DFT results

According to PET-OMat-S (machine-learned potential), In incorporated on the Ge sublattice (In$_{\mathrm{Ge}}$) in cubic trigermanium tetranitride [I$\bar{4}$3d] (1 out of 12) has a substitution energy E$_{sub}$ of 1.71 eV.

At the DFT-PBEsol level, Sn incorporated on the In sublattice (Sn$_{\mathrm{In}}$) in chalcopyrite lithium indium ditelluride [I$\bar{4}$2d] (1 out of 8) (remark: doubtful) shows a substitution energy E$_{sub}$ of 0.90 eV.

At the PET-MAD-S 1.6+D3(BJ) (machine-learned potential) level, Sb incorporated on the Te sublattice (Sb$_{\mathrm{Te}}$) (site 1 of 6) in triclinic CdHgZnTe$_3$ [P1] (1 out of 18) shows a substitution energy E$_{sub}$ of 1.22 eV.

At the PET-MAD-S 1.6 (machine-learned potential) level, Ga incorporated on the Zn sublattice (Ga$_{\mathrm{Zn}}$) (next to 1 Se and 3 Te) in triclinic CdZnSeTe [P1] (1 out of 6) shows a substitution energy E$_{sub}$ of 0.68 eV.

According to MS2, Si incorporated on the As sublattice (Si$_{\mathrm{As}}$) (4-fold site) in rhombohedral FeNiAs$_4$ [R$\bar{3}$m] (1 out of 16) (remark: doubtful: it includes the strain energy of another functional's geometry) has a substitution energy E$_{sub}$ of 0.10 eV.

At the DFT (r2SCAN) level, Cs incorporated on the K sublattice (Cs$_{\mathrm{K}}$) in cubic perovskite potassium trifluoromagnesate (1 out of 7) shows a substitution energy E$_{sub}$ of 0.80 eV.

At the SevenNet-0 (machine-learned potential) level, In substituting for Mg (site 2 of 2) in Mg6AlSn [P-6m2] (1 in 18) shows a substitution energy E$_{sub}$ of 0.02 eV.

At the SevenNet-0 (machine-learned potential) level, N substituting for O (site 1 of 2) in BaZrO3 [I4/mcm] (1 in 18) shows a substitution energy E$_{sub}$ of 5.13 eV.

According to DFT (LDA), Mo substituting for V in Ti3V2Si3 [P63/mcm] (1 in 8) has a substitution energy E$_{sub}$ of 0.32 eV.

At the DFT (r2SCAN) level, Ba incorporated on the Y sublattice (Ba$_{\mathrm{Y}}$) (site 2 of 2) in trigonal Y$_2$Sc$_3$GaN$_6$ [P3m1] (1 out of 8) (remark: doubtful: it includes the strain energy of another functional's geometry) shows a substitution energy E$_{sub}$ of 6.62 eV.

At the DFT-PBEsol level, P substituting for Si (site 4 of 13) in Ge3Si13 [P1] (1 in 26) shows a substitution energy E$_{sub}$ of 0.14 eV.

At the DFT-PBEsol level, S incorporated on the Se sublattice (S$_{\mathrm{Se}}$) in zinc-blende beryllium selenide (1 out of 27) shows a substitution energy E$_{sub}$ of -0.50 eV.